Calculations on one Y atom on free-standing monolayer 1H-MoSe2 with a vacancy of one Mo and three of its Se neighbours (cut from the upper face) (where it lands from above, in a periodic sheet of 77 atoms) with HSE06+rVV10 on r2SCAN+rVV10 geometries yield an ε_HOMO relative to E_vac on the atom's side of -5.54 eV and an energy of the lowest unoccupied state referenced to the atom-side vacuum level of -4.74 eV.
Calculations on Pb single atom + V_Te(top) + V_Te(bottom), same column, in free-standing 1H-MoTe2 monolayer (where it lands, in a periodic sheet of 61 atoms) with HSE06+rVV10 on r2SCAN+rVV10 geometries yield an ε_HOMO relative to E_vac on the atom's side of -4.98 eV and an energy of the lowest unoccupied state referenced to the atom-side vacuum level of -4.05 eV.
Calculations on one Zn atom on free-standing monolayer 1T-PtS2 with one S vacancy in the upper face (where it lands from above, in a periodic sheet of 47 atoms) with r2SCAN+rVV10 yield an ε_HOMO relative to E_vac on the atom's side of -5.77 eV and an energy of the lowest unoccupied state referenced to the atom-side vacuum level of -5.08 eV.
With r2SCAN+rVV10, we obtain for individual Ga atom on a free-standing 1H-WSe2 membrane with a defect cut from its upper face by removing one W and three Se atoms bonded to it (where it lands from above, in a periodic sheet of 77 atoms) an ε_HOMO relative to E_vac on the atom's side of -4.88 eV and an energy of the lowest unoccupied state referenced to the atom-side vacuum level of -4.47 eV.
Calculations on one Ca adatom on free-standing monolayer 1H-MoS2 with one Mo replaced by Re (where it lands, in a periodic sheet of 81 atoms) with r2SCAN+rVV10 yield an ε_HOMO relative to E_vac on the atom's side of -3.48 eV and an energy of the lowest unoccupied state referenced to the atom-side vacuum level of -3.28 eV.